Computed values

Ca2YAg9 (R-3m); r2SCAN; unscreened Drude ħω_p: 4.62 eV; smallest principal Drude plasma energy ħω_p: 4.24 eV; lowest plasmon energy: 8.32 eV; −ε′/ε″ (633 nm): 2.2; solar absorptance α_s (opaque): 22 %; daylight transmittance of a 10 nm film: 52 %
Mg2Ag4Ga5 (Immm); r2SCAN; unscreened Drude ħω_p: 5.86 eV; smallest principal Drude plasma energy ħω_p: 5.30 eV; lowest plasmon energy: 11.91 eV; −ε′/ε″ (633 nm): 0.61; solar absorptance α_s (opaque): 25 %; daylight transmittance of a 10 nm film: 14 %
Y4RuAg3 (P4/mmm, no. 123); r2SCAN; unscreened Drude ħω_p: 4.65 eV; smallest principal Drude plasma energy ħω_p: 4.47 eV; lowest plasmon energy: 11.51 eV; −ε′/ε″ (633 nm): 0.22; solar absorptance α_s (opaque): 41 %; daylight transmittance of a 10 nm film: 40 %
Ca3IrAl3Ge2 (P-62m); r2SCAN; unscreened Drude ħω_p: 3.66 eV; smallest principal Drude plasma energy ħω_p: 2.95 eV; lowest plasmon energy: 14.27 eV; solar absorptance α_s (opaque): 52 %; daylight transmittance of a 10 nm film: 26 %; width of the hyperbolic frequency range: 0.00 eV
Ir2CuB2 (I4/mmm, no. 139); r2SCAN; unscreened Drude ħω_p: 4.32 eV; smallest principal Drude plasma energy ħω_p: 1.36 eV; solar absorptance α_s (opaque): 48 %; daylight transmittance of a 10 nm film: 20 %; width of the hyperbolic frequency range: 0.61 eV; mean imaginary dielectric constant ε₂ due to interband transitions at wavelengths of 800 to 2500 nm: 11
Nb3CuN (Cmcm, no. 63); r2SCAN; unscreened Drude ħω_p: 3.11 eV; smallest principal Drude plasma energy ħω_p: 2.77 eV; lowest plasmon energy: 18.82 eV; solar absorptance α_s (opaque): 42 %; daylight transmittance of a 10 nm film: 18 %; width of the hyperbolic frequency range: 0.00 eV
Zr6Zn23As (Fm-3m, no. 225); r2SCAN; unscreened Drude ħω_p: 2.28 eV; lowest plasmon energy: 14.67 eV; solar absorptance α_s (opaque): 43 %; daylight transmittance of a 10 nm film: 21 %; mean imaginary dielectric constant ε₂ due to interband transitions at wavelengths of 800 to 2500 nm: 44
Ca4Rh7Sb6 (Im-3m, no. 229); r2SCAN; unscreened Drude ħω_p: 2.28 eV; lowest plasmon energy: 14.87 eV; −ε′/ε″ (633 nm): 0.08; solar absorptance α_s (opaque): 44 %; daylight transmittance of a 10 nm film: 25 %; mean imaginary dielectric constant ε₂ due to interband transitions at wavelengths of 800 to 2500 nm: 35
SrCaAu4Zn2 (R-3m, no. 166); r2SCAN; unscreened Drude ħω_p: 6.09 eV; smallest principal Drude plasma energy ħω_p: 3.47 eV; lowest plasmon energy: 7.95 eV; −ε′/ε″ (633 nm): 1.3; solar absorptance α_s (opaque): 30 %; daylight transmittance of a 10 nm film: 43 %
Y6SbTe2Se3 (C2/m, no. 12); r2SCAN+rVV10; unscreened Drude ħω_p: 3.36 eV; smallest principal Drude plasma energy ħω_p: 2.60 eV; lowest plasmon energy: 15.87 eV; −ε′/ε″ (633 nm): 0.23; solar absorptance α_s (opaque): 50 %; daylight transmittance of a 10 nm film: 63 %
Pd7SnAs2Te2 (I4/mmm, no. 139); r2SCAN; unscreened Drude ħω_p: 4.60 eV; smallest principal Drude plasma energy ħω_p: 1.31 eV; lowest plasmon energy: 15.27 eV; −ε′/ε″ (633 nm): 0.58; solar absorptance α_s (opaque): 32 %; daylight transmittance of a 10 nm film: 23 %
Pd8SbAs2 (C2/m, no. 12); r2SCAN; unscreened Drude ħω_p: 4.29 eV; smallest principal Drude plasma energy ħω_p: 3.43 eV; lowest plasmon energy: 16.65 eV; −ε′/ε″ (633 nm): 0.15; solar absorptance α_s (opaque): 42 %; daylight transmittance of a 10 nm film: 30 %